crystal, symmetry, functional, result, measured
Al2SiO5, Cmcm, DFT-PBEsol, D_calc 3.622 g/cm^3; mean distance to the closest neighbouring atom 1.782 Å; lattice parameter a 3.551 Å; lattice constant b 9.206 Å; length of lattice vector c 9.089 Å; d_min(Al–any atom) 1.815 Å, "Al2SiO5 (andalusite, Pnnm): density 3.2 g/cm³ (293 K)"
CaRu2ZrO6, R32, DFT-PBEsol, D_calc 6.577 g/cm^3; mean distance to the closest neighbouring atom 2.033 Å; lattice parameter a 5.611 Å; length of lattice vector c 11.93 Å; mean Ru-site bond distance (CN = 6) 2.018 Å, -
FeNi2, I4/mmm, DFT-PBEsol, D_calc 9.021 g/cm^3; mean distance to the closest neighbouring atom 2.464 Å; lattice parameter a 2.473 Å; length of lattice vector c 10.43 Å; mean Fe-site bond distance (CN = 12) 2.467 Å, "FeNi2 (awaruite, Pm-3m): density 8.1 g/cm³ (natural mineral, specific gravity, minor Co, S and SiO2)"
L10 FeNi, P4/mmm, DFT-PBEsol, D_calc 8.843 g/cm^3; mean distance to the closest neighbouring atom 2.467 Å; lattice parameter a 2.467 Å; length of lattice vector c 3.534 Å; mean Fe-site bond distance (CN = 12) 2.478 Å, "a = 2.533, c = 3.582 Å (tetrataenite, tetraauricupride type, primitive tetragonal cell, Z=1); FeNi (tetrataenite, P4/mmm): density 8.275 g/cm³ (calculated from cell)"
SrInGe, Pnma, DFT-PBEsol, D_calc 5.818 g/cm^3; mean distance to the closest neighbouring atom 2.950 Å; lattice parameter a 7.500 Å; lattice constant b 4.486 Å; length of lattice vector c 9.334 Å; mean Ge-site bond distance (CN = 9) 3.133 Å, -
NbSiC2, P3m1, DFT-PBEsol, D_calc 4.974 g/cm^3; mean distance to the closest neighbouring atom 1.962 Å; lattice parameter a 3.196 Å; length of lattice vector c 10.94 Å; mean Nb-site bond distance (CN = 4) 2.063 Å, -
PbCdCl4, P4/mmm, DFT-PBE, D_calc 4.810 g/cm^3; mean distance to the closest neighbouring atom 2.919 Å; lattice parameter a 4.801 Å; length of lattice vector c 6.912 Å; mean Cl-site bond distance (CN = 10) 3.232 Å, -
Ta2NbC3, P-6m2, DFT-r2SCAN, D_calc 10.35 g/cm^3, -